Calculated properties

Formula & Space group & System & Method & Remark & Result \\
\hline
titanium monosilicide (010) & No. 65 & 8.3 Å thick film & GGA-PBEsol & - & electron work function 3.67 eV \\
WGeSi & I4mm & (110) surface, 7.0 Å film & GGA-PBE & - & surface energy σ 1.91 J m-2 \\
ZrSeTe & No. 156 & neutral Zr monovacancy, supercell size: 27 atoms, reference: pure elements & SevenNet-l3i5 (machine-learned potential) & doubtful: it includes the strain energy of another functional's geometry & ΔE_f 4.38 eV \\
wurtzite beryllium telluride & No. 186 & neutral Be self-interstitial, 48-atom supercell, Be-rich conditions & GGA-PBEsol & - & ΔE_f 3.65 eV \\
zinc-blende aluminium phosphide (110) & No. 216 & 15.5 Å thick film & HSE06@PBE & - & ionization potential (IP) 6.20 eV \\
NiPb3P4 (100) & No. 121 & 5.9 Å thick film & r²SCAN & - & electronic density of states near the Fermi level (within about 0.2 eV) 0.646 states/eV per atom \\
LaAu (010) & No. 63 & 17.0 Å thick film & r²SCAN & doubtful: it includes the strain energy of another functional's geometry & surface energy σ 0.77 J m-2 \\
RuCuAl & No. 69 & - & GGA-PBEsol & - & electronic density of states near the Fermi level (within about 0.4 eV) 0.561 states/eV per atom \\
TiSiC2 & No. 160 & neutral Ti self-interstitial, 28-atom supercell & HSE03 & - & calculated maximum bandgap in the neighbourhood of the Fermi energy 0.662 eV; calculated HOMO-LUMO gap 0.000 eV \\
IrRuO4 & Cmmm & - & GGA-PBE & - & mean bond length at the Ir site for 6-fold coordination 2.000 Å \\
ordered TiSi0.75Ge0.25 & No. 69 & - & GGA-PBE & - & unit-cell edge length a 7.315 Å; b-axis length 7.613 Å; c-axis length 8.638 Å \\
ScInN2 & C2/m & - & PET-OMat-S (machine-learned potential) & - & cell volume per atom 12.3 Å3/atom \\